DFT results

Crystal & Case & Theory & Remark & Mean Cl-Sr ICOHP (added Cl bonded to 2 Sr) [eV] & Mean Cl-Sr bond order ICOBI (added Cl bonded to 2 Sr) \\
\hline
a rearranged form of hydroxylated tetragonal SrTiO3(001), SrO-ended, with OH that bridge two Sr and lattice OH, after replacing 1.7 OH per nm² by Cl & 1.21 nm² cell & r2SCAN+rVV10 & from a provisional projection & -0.98 & 0.15 \\